Calculated properties

Pd4SnAs (No. 62)
functional: r2SCAN
calculated E_gap with SO coupling: 0.00 eV

Pt4Cu5Ag (No. 47)
functional: r2SCAN
calculated E_gap with SO coupling: 0.00 eV

Ba8PtO2 (C2/m)
functional: r²SCAN+rVV10
calculated E_gap with SO coupling: 0.00 eV

Y3Ir2Sn3 (No. 63)
functional: r2SCAN
calculated E_gap with SO coupling: 0.00 eV